formula  space group  system  theory  remark  result
Ag4Al3  Immm  +1% biaxial strain in the (001) plane  EAM (force field)  doubtful: it relaxed to a cell whose proportions differ from the given one's by over 8%; without LO-TO splitting  top optical phonon 251 cm-1
LiHg2AlSe4  I-4  +3% biaxial strain in the (110) plane, other dimensions held  r2SCAN  -  calculated band gap 1.1 eV